DFT results

clean W(110), reaction AlMe3 → C3H8Al* + H* (by C-H scission; AlMe3 = trimethylaluminium) at a full inhibitor layer of butanethiol (bound by BuSH → C4H9S* + ½ H2; 6.1 per nm²), less one molecule per cell,, in-plane cell area 1.48 nm², pressure of the gas 10 Pa by transition-state theory on r2SCAN+rVV10 (remark: not checked against measurements; from a constrained structure, not a true saddle; the inhibitors move aside, over an unknown barrier; the reference layer relaxed to a lower form; the top may be a constrained point on the way into the layer; with estimated vibrations) -> log10 of the prefactor of the reaction from the adsorbed state in s⁻¹ (250 °C) 12.1
a-HfO2 with an OH site density of 6.7 sites/nm², reaction O-H* + ZrCp(NMe2)3 → O-Zr(C5H5)(NMe2)2* + HNMe2 (ZrCp(NMe2)3 = (cyclopentadienyl)tris(dimethylamido)zirconium) at a full inhibitor layer of aniline (bound by aniline + OH* → C6H6N* + H2O; 4.2 per nm²), 1.19 nm² surface unit cell by HSE06-D3(BJ)//r2SCAN+rVV10 (remark: not checked against measurements; a surface atom is drawn up, over an unknown barrier; one patch of a glass that a learned potential made) -> reaction energy (from the separated reactants to the adsorbed products) 1.26 eV, reaction energy (from the separated reactants to the separated products) 0.83 eV
bare cubic TaN(100), distorted, reaction hexyne → C6H9* + H* (by C-H scission, on the surface's metal atoms; hexyne = 3-hexyne), in-plane cell area 1.54 nm², pressure of the gas 10 Pa by transition-state theory on rev-vdW-DF2//r2SCAN+rVV10 (remark: this method missed its lab check on sticking probabilities; a structure isn't fully relaxed; its electronic state is in doubt; the ideal slab's distortion is peculiar to this cell) -> Arrhenius activation energy of the reaction from the adsorbed state (250 °C) 1.03 eV, log10 of the rate constant of the reaction from the adsorbed state in s⁻¹ (250 °C) 2.0, log10 of the reverse rate constant in s⁻¹ (250 °C) -1.8, log10 of the reaction probability per collision (250 °C) 0.0
bare Ru(0001), tetrakis(dimethylamido)hafnium adsorbed on a full inhibitor layer of p-toluidine (bound by toluidine → C7H8N* + ½ H2; 1.9 per nm²), less one molecule per cell,, 1.57 nm² cell by r2SCAN+rVV10 -> shortest distance from the molecule's N to the surface's Ru 2.19 Å, shortest distance from the molecule's Hf to the surface's Ru 2.98 Å, height of the precursor's Hf above the undisturbed layer's top heavy atom -0.1 Å, net Bader charge of the adsorbed molecule 0.05 e
amorphous WO3 with 4.1 OH per nm² (a model of tungsten's native oxide), reaction Ru(chd)(CO)3 → Ru(chd)(CO)2* + CO (Ru(chd)(CO)3 = tricarbonyl(1,3-cyclohexadiene)ruthenium), 1.46 nm² cell by r2SCAN+rVV10 (remark: one patch of a glass that a learned potential made) -> Bader charge of the reacting O atom at the transition state -0.93 e, Bader charge of the reacting Ru atom at the transition state 0.85 e, Bader charge of the reacting C atom at the transition state 1.17 e
bare Cu(111), reaction Hf(NMe2)4 → Hf(NMe2)3* + NMe2* (Hf(NMe2)4 = tetrakis(dimethylamido)hafnium) at a full inhibitor layer of butyltrihydroxysilane (bound by Si(nBu)(OH)3 → SiC4H11O3* + ½ H2; 5.4 per nm²), less one molecule per cell,, 1.48 nm² cell by rev-vdW-DF2//r2SCAN+rVV10 (remark: not checked against measurements; a surface atom is drawn up, over an unknown barrier; from a constrained structure, not a true saddle; the inhibitors move aside, over an unknown barrier; the reference layer relaxed to a lower form) -> transition-state energy (relative to the separated reactants) 3.39 eV, activation barrier (from the adsorbed state) 3.89 eV
a-SiO2 with an OH site density of 4.1 sites/nm², tetrakis(dimethylamido)hafnium adsorbed on a full inhibitor layer of (dimethylamino)dimethyl(octyl)silane (bound by SiMe2(nOct)(NMe2) + H* → SiC10H23* + C2H7N; 2.8 per nm²), 1.45 nm² surface unit cell by transition-state theory on rev-vdW-DF2//r2SCAN+rVV10 (remark: not checked against measurements; one patch of a glass that a learned potential made; the slab has a lower form; with estimated vibrations) -> Arrhenius activation energy of molecular desorption (250 °C) 0.77 eV, log10 of the rate constant of molecular desorption in s⁻¹ (150 °C) 9.9, log10 of the rate constant of molecular desorption in s⁻¹ (250 °C) 11.7, log10 of the rate constant of molecular desorption in s⁻¹ (350 °C) 12.9
a-Ta2O5 with an OH site density of 4.7 sites/nm², tricarbonyl(trimethylenemethane)ruthenium adsorbed on a full inhibitor layer of butylphosphonic acid (bound by BuPO3H2 + OH* → PC4H10O3* + H2O; 4.7 per nm²), less one molecule per cell,, in-plane cell area 1.27 nm², pressure of the gas 10 Pa by transition-state theory on HSE06-D3(BJ)//r2SCAN+rVV10 (remark: not checked against measurements; one patch of a glass that a learned potential made; the reference layer relaxed to a lower form; the slab has a lower form; with estimated vibrations) -> log10 of the equilibrium fractional coverage by the intact molecule, ignoring reactions (250 °C) -8.2
bare Co(0001), reaction [C2H3O2]* + CoCp2 → C5H5* + [C2H3O2]Co(C5H5)* (CoCp2 = bis(cyclopentadienyl)cobalt) at a full inhibitor layer of acetic acid (bound by AcOH → C2H3O2* + ½ H2; 6.8 per nm²), less one molecule per cell,, 1.47 nm² cell, gas at 10 Pa by transition-state theory on optB88-vdW//r2SCAN+rVV10 (remark: not checked against measurements; an unconfirmed saddle; its electronic state is in doubt; the product can fall back, so it assumes a further step that takes 1 s; with estimated vibrations) -> log10 of the net rate per site in s⁻¹, ignoring competing reactions (150 °C) -16.3, log10 of the net rate per site in s⁻¹, ignoring competing reactions (250 °C) -15.7, log10 of the net rate per site in s⁻¹, ignoring competing reactions (350 °C) -15.2
bare TiN(100), reaction [C2H5S]* + Ru(EtCp)2 → EtCp* + [C2H5S]Ru(EtCp) (Ru(EtCp)2 = bis(ethylcyclopentadienyl)ruthenium) at a full inhibitor layer of diethyl disulfide (bound by Et2S2 → 2 C2H5S*; 2.8 per nm²), 1.78 nm² cell by rev-vdW-DF2//r2SCAN+rVV10 (remark: not checked against measurements; from a constrained structure, not a true saddle) -> transition-state energy (relative to the separated reactants) 4.82 eV
β-Si3N4(0001) with 6.0 OH and 6.0 NH per nm², carrying the product of O-H* + Mo(NMe2)4 → O-Mo(NMe2)3* + HNMe2, reaction Mo(NMe2)3* + H2 → MoH(NMe2)2* + HNMe2, in-plane cell area 1.50 nm², pressure of the gas 10 Pa by transition-state theory on r2SCAN+rVV10 (remark: not checked against measurements; a bond of the adsorbed molecule is much longer than in the gas; the precursor's own reaction is doubtful; the slab has a lower form) -> Arrhenius activation energy of the reaction from the adsorbed state (250 °C) 1.07 eV, log10 of the prefactor of the reaction from the adsorbed state in s⁻¹ (250 °C) 13.5, log10 of the rate constant of the reaction from the adsorbed state in s⁻¹ (250 °C) 3.2
Si(100)-(2×1), with one OH and one H on each dimer, and every OH on the same side of the row, reaction O-H* + Hf(MeCp)2Me(OMe) → O-Hf(MeCp)2(OMe)* + CH4 (Hf(MeCp)2Me(OMe) = methoxo(methyl)bis(methylcyclopentadienyl)hafnium), 1.18 nm² cell, gas at 10 Pa by transition-state theory on r2SCAN+rVV10 (remark: this method missed its lab check on sticking probabilities; with estimated vibrations) -> log10 of the net rate per site in s⁻¹, ignoring competing reactions (150 °C) -0.6, log10 of the net rate per site in s⁻¹, ignoring competing reactions (250 °C) -1.6, log10 of the net rate per site in s⁻¹, ignoring competing reactions (350 °C) -2.2, log10 of the net rate per site in s⁻¹, ignoring competing reactions (450 °C) -2.7
amorphous Al2O3 with 7.2 OH per nm², carrying the product of O-H* + MoCp2H2 → O-MoH2(C5H5)* + CpH, reaction MoH2(C5H5)* + H2 → MoH3* + CpH, 1.11 nm² cell by r2SCAN+rVV10 (remark: not checked against measurements; one patch of a glass that a learned potential made; the slab has a lower form) -> reaction energy (from the separated reactants to the adsorbed products) 0.51 eV, reaction energy (from the separated reactants to the separated products) 3.05 eV, reaction energy (from the separated reactants to the separated products, with the surface annealed) 2.67 eV, desorption energy of the gaseous product 2.54 eV
bare WC(0001), W-terminated, reaction [C6H6N]* + Ru(tmm)(CO)3 → [C6H6N]Ru(tmm)(CO)2* + CO (Ru(tmm)(CO)3 = tricarbonyl(trimethylenemethane)ruthenium) at a full inhibitor layer of aniline (bound by aniline → C6H6N* + ½ H2; 3.4 per nm²), less one molecule per cell,, in-plane cell area 0.88 nm², pressure of the gas 10 Pa by transition-state theory on optB88-vdW//r2SCAN+rVV10 (remark: not checked against measurements; from a constrained structure, not a true saddle; the layer has a lower form; with estimated vibrations) -> log10 of the rate constant of the reaction from the adsorbed state in s⁻¹ (250 °C) -10.6
OH-covered wurtzite CoO(0001) (5.7 bridging OH/nm²) as a model for the native oxide on Co, reaction [C4H9O3P]* + Ru(EtCp)2 → EtCp* + [C4H9O3P]Ru(EtCp)* (Ru(EtCp)2 = bis(ethylcyclopentadienyl)ruthenium) at a full inhibitor layer of butylphosphonic acid (bound by BuPO3H2 → PC4H10O3* + H*; 2.8 per nm²), less one molecule per cell,, 1.40 nm² surface unit cell by rev-vdW-DF2//r2SCAN+rVV10 (remark: not checked against measurements; other bonds change too; this method nearly closes the oxide's gap) -> reaction energy (from the separated reactants to the adsorbed products) 1.61 eV
Si0.5Ge0.5(100) with OH on each dimer's Si and H on its Ge, on alternate sides of the row, reaction O-H* + MoCl5 → O-MoCl4* + HCl at a full inhibitor layer of (dimethylamino)trimethylsilane (bound by SiMe3(NMe2) + H* → SiC3H9* + C2H7N; 3.3 per nm²), less one molecule per cell,, 1.22 nm² surface unit cell by r2SCAN+rVV10 (remark: not checked against measurements; an electron may have moved between the precursor and the surface; one random arrangement of the alloy) -> transition-state energy (relative to the separated reactants) -0.18 eV, activation barrier (from the adsorbed state) 0.94 eV, shift of the transition-state energy by the inhibitor (inhibited less uninhibited surface, each at its best site) 0.81 eV
bare (0001)-oriented Ru relative to (0001)-oriented β-Si3N4 with surface group densities of 6.0 nm⁻² for OH and 6.0 nm⁻² for NH, initial uptake of tris(acetylacetonato)ruthenium with no inhibitor, P_prec = 10 Pa by transition-state theory on rev-vdW-DF2//r2SCAN+rVV10 (no better than guessing on published processes) (remark: this method missed its lab check on sticking probabilities; first steps on ideal surfaces, not a film's selectivity; the slab has a lower form; this approach missed its lab check on selectivity; uptake on Ru(0001) may be too high; uptake on hydroxylated Si3N4 may be too high) -> log10 of the uptake rate on Ru(0001) over that on hydroxylated Si3N4 (150 °C) 12.8, log10 of the uptake rate on Ru(0001) over that on hydroxylated Si3N4 (250 °C) 11.9, log10 of the uptake rate on Ru(0001) over that on hydroxylated Si3N4 (350 °C) 11.2
hydroxylated (0001) surface of hexagonal La2O3 with 10.0 OH groups per nm², bis(ethylcyclopentadienyl)ruthenium adsorbed, in-plane cell area 1.20 nm², pressure of the gas 10 Pa by transition-state theory on HSE06-D3(BJ)//r2SCAN+rVV10 (remark: not checked against measurements; the slab has a lower form; the surface has many forms, and lower ones may exist) -> log10 of the equilibrium fractional coverage by the intact molecule, ignoring reactions (250 °C) -2.7
clean NiSi(010) (Pnma setting, b the shortest axis), reaction Ru(EtCp)2 → Ru(EtCp)* + EtCp* (Ru(EtCp)2 = bis(ethylcyclopentadienyl)ruthenium), in-plane cell area 1.13 nm², pressure of the gas 10 Pa by transition-state theory on optB88-vdW//r2SCAN+rVV10 (remark: r2SCAN+rVV10 missed its lab check on sticking probabilities; a higher saddle may lie on the way; crowded by its periodic images; the adsorbed molecule has a nearly broken bond; the slab has a lower form) -> Arrhenius activation energy of the reaction from the adsorbed state (250 °C) 0.38 eV, log10 of the rate constant of the reaction from the adsorbed state in s⁻¹ (250 °C) 9.7
Cl:Si0.5Ge0.5(100)-2×1 (one Cl per dimer atom) vs a-SiO2 (4.1 OH nm⁻²), initial uptake of (tert-butyl)phosphine with no inhibitor, P_prec = 10 Pa by transition-state theory on rev-vdW-DF2//r2SCAN+rVV10 (no better than guessing on published processes) (remark: this method missed its lab check on sticking probabilities; first steps on ideal surfaces, not a film's selectivity; one patch of a glass that a learned potential made; the limits are for a further step that takes 1 s or no time; the slab has a lower form; this approach missed its lab check on selectivity; uptake on Cl-terminated SiGe may be too low; uptake on SiO2 may be too low) -> lower limit of log10 of the uptake rate on Cl-terminated SiGe over that on SiO2 (400 °C) 9.9, lower limit of log10 of the uptake rate on Cl-terminated SiGe over that on SiO2 (500 °C) 8.8, lower limit of log10 of the uptake rate on Cl-terminated SiGe over that on SiO2 (600 °C) 7.9, upper limit of log10 of the uptake rate on Cl-terminated SiGe over that on SiO2 (400 °C) 11.6, upper limit of log10 of the uptake rate on Cl-terminated SiGe over that on SiO2 (500 °C) 10.2, upper limit of log10 of the uptake rate on Cl-terminated SiGe over that on SiO2 (600 °C) 9.2